Within DFT-r2SCAN, KAgO2 (potassium silver oxide) (C2/m) is found to have a G of 18 GPa and a modulus of elasticity of 48 GPa.
Within r²SCAN+rVV10, ordered Hg0.5Cd0.5Te (Pbam) is found to have a G of 11 GPa and a modulus of elasticity of 29 GPa.
Experiment gives SrF2 (Fm-3m) a shear modulus of 35 GPa and a Young's modulus of 89.91 GPa (single crystal). fluorite-type SrF2 was studied in DFT-r2SCAN, where its G equals 36 GPa and its modulus of elasticity equals 92 GPa.
Within r²SCAN+U, Y3Co3Fe2O12 (yttrium cobalt iron oxide) (Ia-3d) is found to have a G of 76 GPa and a modulus of elasticity of 197 GPa.
intermetallic CeTh (P4/nmm) was studied in DFT-r2SCAN, where its G equals 31.6 GPa and its modulus of elasticity equals 61 GPa.
TiP-type HfP was studied in DFT-r2SCAN, where its G equals 90.4 GPa and its modulus of elasticity equals 227 GPa.
LiGa2BrCl6 (P1) was studied in r²SCAN+rVV10, where its G equals 6.2 GPa and its modulus of elasticity equals 15.7 GPa.
intermetallic LiPt2Zn (I4/mmm) was studied in r²SCAN+rVV10, where its G equals 54 GPa and its modulus of elasticity equals 146 GPa.
Ba2TiVO6 (barium titanium vanadium oxide) (I4mm) was studied in r²SCAN+U, where its G equals 87 GPa and its modulus of elasticity equals 213 GPa.
Within DFT-r2SCAN, LiGd2N2 (lithium gadolinium nitride) (P4/nmm) is found to have a G of 57 GPa and a modulus of elasticity of 138 GPa.
scheelite-type LuVO4 (I4_1/a) was studied in DFT-r2SCAN, where its G equals 67 GPa and its modulus of elasticity equals 177 GPa.
Within DFT-r2SCAN, Pa2VS5 (protactinium vanadium sulfide) (C2/c) is found to have a G of 44.6 GPa and a modulus of elasticity of 114 GPa.
Within DFT-r2SCAN, Ti3RuH8 (titanium ruthenium hydride) (Pm-3m) is found to have a G of 68 GPa and a modulus of elasticity of 179 GPa.
intermetallic MgNiGa (P6_3/mmc) (non-spin-polarized) was studied in DFT-r2SCAN, where its G equals 52 GPa and its modulus of elasticity equals 133 GPa.
Within DFT-r2SCAN, WOsSi (tungsten osmium silicide) (Pnma) is found to have a G of 98 GPa and a modulus of elasticity of 265 GPa.
Ge2ON2 (Cmc21) was studied in DFT-r2SCAN, where its G equals 66 GPa and its modulus of elasticity equals 157 GPa.
Within r²SCAN+rVV10, PrThSbS (P63mc) is found to have a G of 43 GPa and a modulus of elasticity of 112 GPa.
Within DFT-r2SCAN, Ca3Ga2As4 (C2/c) is found to have a G of 31 GPa and a modulus of elasticity of 79 GPa.
TlHgCl3 (Pnma) was studied in r²SCAN+rVV10, where its G equals 9 GPa and its modulus of elasticity equals 23 GPa.
Within DFT-PBE, A15 Nb3Pt (Pm-3n) is found to have a G of 82.1 GPa and a modulus of elasticity of 217 GPa.
HoScO2Cl2 (P2_1/m) was studied in r²SCAN+rVV10, where its G equals 27.2 GPa and its modulus of elasticity equals 68.5 GPa.
Within DFT-r2SCAN, Ba3Y4O9 (barium yttrium oxide) (R32) is found to have a G of 50 GPa and a modulus of elasticity of 131 GPa.
Within DFT-r2SCAN, LiAlS2 (lithium aluminum sulfide) (I4_1/amd) is found to have a G of 48.1 GPa and a modulus of elasticity of 115 GPa.
Within DFT-r2SCAN, intermetallic Gd2Ni2Pb (Cmmm) is found to have a G of 29 GPa and a modulus of elasticity of 77 GPa.